{"compound": "film of scandium monoselenide (100) [Fm3̄m] on magnesium aluminate (110) [Fd3̄m]", "method": "r²SCAN+rVV10", "remark": "this method failed a lab check: work of separation", "work of separation [J/m²]": 1.31}
{"compound": "film of manganese phosphorus trisulfide (001) [C2/m] on zinc orthostannate (101) [Imma] [spinel (111)]", "method": "r²SCAN+rVV10", "work of separation [J/m²]": 0.58, "shortest distance across [Å]": 2.28, "interface dipole [eV]": -0.63}
{"compound": "film of Ru₅Si₃(010) [Pbam] on yttrium tantalate (001) [P2/c]", "method": "r²SCAN+rVV10", "remark": "this method failed a lab check: work of separation", "work of separation [J/m²]": 1.21}
{"compound": "film of LaGa₂(101̄1) [P6/mmm] on tantalum diboride (101̄1) [P6/mmm]", "method": "r²SCAN+rVV10", "work of separation [J/m²]": 2.25, "shortest distance across [Å]": 2.22, "contact potential [eV]": -0.75}
{"compound": "film of niobium diboride (101̄1) [P6/mmm] on rubidium hydride (100) [Fm3̄m]", "method": "r²SCAN+rVV10", "remark": "this method failed a lab check: work of separation", "work of separation [J/m²]": 0.91}
{"compound": "Sn-ended zirconium tin carbide (0001) covered by nickel(001)", "method": "r²SCAN+rVV10", "remark": "this method failed its lab check", "work of separation [J/m²]": 3.47, "work of adhesion (at most twice the metal's surface energy) [J/m²]": 3.47, "contact angle [degrees]": 79}
{"compound": "P2/c YTaO4(11-1) on Pmn21 Cu2MgSiS4(010)", "method": "r²SCAN+rVV10", "work of separation [J/m²]": 0.70, "shortest distance across [Å]": 2.09, "interface dipole [eV]": -0.98}
{"compound": "film of zinc silicon nitride (100) [Pna2₁] on niobium pentoxide (001) [C2/c]", "method": "r²SCAN+rVV10", "work of separation [J/m²]": 1.73, "shortest distance across [Å]": 1.67, "interface dipole [eV]": -0.32}
{"compound": "film of ZrIr₃(100) [Pm3̄m] on Ir₃Ge₇(100) [Im3̄m]", "method": "r²SCAN+rVV10", "work of separation [J/m²]": 4.05, "shortest distance across [Å]": 2.42, "contact potential [eV]": 0.56}
{"compound": "Al-ended Ti₂AlC(0001) covered by tantalum(110)", "method": "r²SCAN+rVV10", "work of separation [J/m²]": 4.16, "work of adhesion (at most twice the metal's surface energy) [J/m²]": 4.16, "contact angle [degrees]": 63, "spacing [Å]": 2.27}
{"compound": "film of neodymium monotelluride (100) [Fm3̄m] on lanthanum bismuthide (100) [Fm3̄m]", "method": "r²SCAN+rVV10", "work of separation [J/m²]": 1.36, "shortest distance across [Å]": 3.21, "contact potential [eV]": -0.93}
{"compound": "film of lead titanate (100) [P4mm] on antimony selenide (100) [Pnma]", "method": "r²SCAN+rVV10", "work of separation [J/m²]": 0.40, "shortest distance across [Å]": 2.69, "interface dipole [eV]": 0.33}
{"compound": "film of zirconium silicon sulfide (001) [P4/nmm] on nickel monosilicide (001) [Pnma]", "method": "r²SCAN+rVV10", "work of separation [J/m²]": 1.21, "shortest distance across [Å]": 2.27, "contact potential [eV]": 0.30}
{"compound": "film of CaIn₂P₂(0001) [P6₃/mmc] on Al₅C₃N(0001) [P6₃/mmc]", "method": "r²SCAN+rVV10", "work of separation [J/m²]": 0.86, "shortest distance across [Å]": 2.50, "interface dipole [eV]": 1.16}
{"compound": "film of nickel monoaluminide (110) [Pm3̄m] on HgCdTe₂(100) [P4̄m2] [zincblende (110)]", "method": "r²SCAN+rVV10", "remark": "this method failed a lab check: work of separation", "work of separation [J/m²]": 1.10}
{"compound": "ditantalum silicide (112) covered by strontium(001)", "method": "r²SCAN+rVV10", "work of separation [J/m²]": 1.85, "work of adhesion (at most twice the metal's surface energy) [J/m²]": 0.84, "contact angle [degrees]": 0, "spacing [Å]": 2.14}
{"compound": "film of PdCoO₂(011̄2) [R3̄m] on barium metaplumbate (100) [Imma]", "method": "r²SCAN+rVV10", "remark": "this method failed a lab check: work of separation", "work of separation [J/m²]": 1.82}
{"compound": "gallium nitride (112̄0) covered by silver(111)", "method": "r²SCAN+rVV10", "remark": "this method failed its lab check", "work of separation [J/m²]": 1.23, "work of adhesion (at most twice the metal's surface energy) [J/m²]": 1.23, "contact angle [degrees]": 90}
{"compound": "tin dioxide (100) covered by rhodium(111)", "method": "r²SCAN+rVV10", "remark": "the interface didn't stay intact; this method failed a lab check: a work of adhesion's change between two substrates", "work of separation [J/m²]": 1.71, "work of adhesion (at most twice the metal's surface energy) [J/m²]": 1.71, "contact angle [degrees]": 111}
{"compound": "film of lanthanum oxyorthosilicate (010) [P2₁/c] on germanium monosulfide (100) [Pnma]", "method": "r²SCAN+rVV10", "work of separation [J/m²]": 0.59, "shortest distance across [Å]": 1.93, "interface dipole [eV]": -0.66}
{"compound": "film of hafnium dihydride (101) [I4/mmm] on zinc oxide (112̄0) [P6₃mc]", "method": "r²SCAN+rVV10", "remark": "this method failed a lab check: work of separation", "work of separation [J/m²]": 1.87}
{"compound": "film of CoGa₃(111) [P4₂/mnm] on zirconium diboride (101̄1) [P6/mmm]", "method": "r²SCAN+rVV10", "work of separation [J/m²]": 2.83, "shortest distance across [Å]": 2.03, "contact potential [eV]": 0.52}
{"compound": "film of gallium telluride (201̄) [C2/m] on strontium nitride iodide (101̄4) [R3̄m]", "method": "r²SCAN+rVV10", "work of separation [J/m²]": 0.26, "shortest distance across [Å]": 3.31, "interface dipole [eV]": 0.35}
{"compound": "film of ScRh₃(100) [Pm3̄m] on ScNiBi(100) [F4̄3m]", "method": "r²SCAN+rVV10", "remark": "this method failed a lab check: work of separation", "work of separation [J/m²]": 3.35}
{"compound": "film of gadolinium orthogallate (110) [Pnma] on NbBO₄(110) [I4₁/amd]", "method": "r²SCAN+rVV10", "work of separation [J/m²]": 1.36, "shortest distance across [Å]": 1.96, "interface dipole [eV]": -1.66}
{"compound": "molybdenum dioxide (1̄01) covered by titanium aluminide (101)", "method": "r²SCAN+rVV10", "remark": "this method failed its lab check", "work of separation [J/m²]": 3.54, "work of adhesion (at most twice the metal's surface energy) [J/m²]": 3.54, "contact angle [degrees]": 43}
{"compound": "Mo(110) on Pd-ended PdCoO2(0001) (delafossite structure)", "method": "r²SCAN+rVV10", "remark": "this method failed its lab check", "work of separation [J/m²]": 5.68, "work of adhesion (at most twice the metal's surface energy) [J/m²]": 5.68, "contact angle [degrees]": 47}
{"compound": "film of YCo₅(101̄0) [P6/mmm] on CaMgC₂O₆(101̄4) [R3̄]", "method": "r²SCAN+rVV10", "remark": "this method failed a lab check: work of separation", "work of separation [J/m²]": 1.07}
{"compound": "film of niobium pentoxide (100) [C2/c] on Ba₃As₂O₈(0001) [R3̄m]", "method": "r²SCAN+rVV10", "work of separation [J/m²]": 0.63, "shortest distance across [Å]": 2.11, "interface dipole [eV]": 2.11}
{"compound": "R-3m Sb2Te2Se(0001) on R-3m KLaTe2(0001)", "method": "r²SCAN+rVV10", "work of separation [J/m²]": 0.19, "shortest distance across [Å]": 3.32, "interface dipole [eV]": 1.19}
{"compound": "film of gold(111) [Fm3̄m] on calcium iodide (0001) [P3̄m1]", "method": "r²SCAN+rVV10", "remark": "this method failed a lab check: work of separation", "work of separation [J/m²]": 0.36}
{"compound": "film of yttrium orthosilicate (201̄) [C2/c] on tungsten diselenide (0001) [P6₃/mmc]", "method": "r²SCAN+rVV10", "work of separation [J/m²]": 0.38, "shortest distance across [Å]": 2.78, "interface dipole [eV]": 0.09}